Computed values

r2SCAN with HSE06 band edges predicts that the point defect N_Sn in zirconium nickel tin half-Heusler (remark: further charges may be stable) has a zero phonon line (electron capture at charge +1) of 0.30 eV, a relaxation energy (electron capture at charge +1) of 0.10 eV, an emission peak if radiative (electron capture at charge +1) of 0.20 eV and an emission width at 300 K (electron capture at charge +1) of 0.17 eV.
r2SCAN with HSE06 band edges predicts that the point defect V_W in rhombohedral Ba3W2O9 (R-3c) (remark: further charges may be stable) has a zero phonon line (hole capture at charge -2) of 2.80 eV, a relaxation energy (hole capture at charge -2) of 1.32 eV, an emission peak if radiative (hole capture at charge -2) of 1.48 eV and an emission width at 300 K (hole capture at charge -2) of 0.70 eV.
r2SCAN with HSE06 band edges gives the point defect Cu_i in hexagonal β-copper thiocyanate a zero phonon line (hole capture at charge -2) of 1.73 eV, a relaxation energy (hole capture at charge -2) of 0.13 eV, an emission peak if radiative (hole capture at charge -2) of 1.60 eV and an emission width at 300 K (hole capture at charge -2) of 0.19 eV.
r2SCAN with HSE06 band edges predicts that the point defect Al_Zr in rhombohedral Ba2Zr7O16 (R-3) (on the 18f position with (x, y, z) = (0.0, 0.37, 0.88)) (remark: further charges may be stable) has a zero phonon line (electron capture at charge 0) of 4.32 eV, a relaxation energy (electron capture at charge 0) of 1.88 eV, a mean phonon energy (electron capture at charge 0) of 50 meV, a lower bound on the Huang Rhys factor (electron capture at charge 0) of 37.5, a classical barrier to nonradiative capture (electron capture at charge 0) of 0.79 eV and an emission peak if radiative (electron capture at charge 0) of 2.44 eV.